ordered MoS0.5Te1.5 in P-3m1, #164 (under biaxial strain of -1% in the (0001) plane) was studied in BEEF-vdW, where its frequency of the lowest Γ-point optical mode (negative values denote imaginary frequencies) equals 12.38 cm^-1.

Within DFT (r2SCAN), the Sr-Cd-In-Sn compound SrCd2InSn in Fmm2, #42 is found to have a cell volume per atom of 27.7 Å³ per atom.

Within DFT (r2SCAN), Sr2PdPtSn6 in Amm2 is found to have a cell volume per atom of 26.3 Å³ per atom.

Within DFT (PBEsol), the barium strontium zinc sulfide Ba2SrZnS4 in P2/m, #10 is found to have a frequency of the lowest Γ-point optical mode (negative values denote imaginary frequencies) of -93.32 cm^-1, an average ε∞ of 6.197 and a long-wavelength refractive index n∞ averaged over polarisation directions of 2.490.

Within hybrid DFT (HSE06), the Ti-Ta-Mo compound Ti2TaMo3 in P4mm, #99 is found to have a cell volume per atom of 16.1 Å³ per atom.

Within DD-r²SCANH, the barium strontium calcium selenide Ba2SrCaSe4 in P2/m, #10 is found to have a theoretical minimum vertical band gap of 3.503 eV.

Within DFT (LDA), TiRhAg2 in I4/mmm (at 3 GPa) is found to have a cell volume per atom of 14.6 Å³ per atom.

Ba2CaSrNb2O9 in P-3m1, #164 was studied in hybrid DFT (HSE06) (remark: doubtful: the cell and its end members may not have kept one structure), where its energy relative to the composition-weighted average of Ba3SrNb2O9 and Ca3SrNb2O9 in their P-3m1 forms equals 21.05 meV atom⁻¹.

Within DFT (r2SCAN), CrB-type vanadium monoboride in Cmcm, #63 is found to have a frequency of the lowest Γ-point optical mode (negative values denote imaginary frequencies) of 285.7 cm^-1.

Within WC, pentacopper silicide (Cu5Si) in P-62m, #189 is found to have an average DOS within approximately ±0.2 eV of the Fermi level of 0.306 states/eV per atom.

Within DFT (PBEsol), K2Sn2PSb in P3m1, #156 (remark: without LO-TO splitting) is found to have a highest phonon wavenumber at q = 0 (without LO–TO splitting) of 269 cm^-1.

Within HISS, the V-Cu-Al compound VCuAl2 in P4/mmm, #123 is found to have an elastic Debye temperature θD of 590.7 K.

Within PBEsol+SOC, the Y-Pt-Ag compound Y2PtAg in P4/mmm, #123 is found to have an average DOS within approximately ±0.2 eV of the Fermi level of 0.693 states/eV per atom and an avg. Fermi velocity vF of 5.272 10⁵ m/s.

Within BEEF-vdW, Sr3CaN4H2 in P1, #1 is found to have an average DOS within approximately ±0.4 eV of the Fermi level of 0.421 states/eV per atom and an energy relative to the composition-weighted average of Sr2N2H and Ca2N2H in their C2/c forms of 5.861 meV atom⁻¹.

Within DFT (r2SCAN), the Mo-Rh-Co compound Mo2RhCo in Pmmm, #47 (uniaxial strain ε = +2.4% along [001]) is found to have a cell parameter a of 2.683 angstrom, a b of 3.752 angstrom, a c of 5.484 angstrom, a mass density of 10.64 g/cm3, an average nearest-neighbor distance of 2.627 angstrom and a shortest Co nearest-neighbour distance of 2.645 angstrom.

Within HISS+SOC, barium oxide (BaO) in P6_3/mmc, #194 (wurtzite input cell) is found to have a theoretical minimum vertical band gap of 4.086 eV. In experiments on BaO (NaCl type, Fm-3m), the smallest direct gap is 3.98 eV (single crystal, 2 K, direct gap at X point).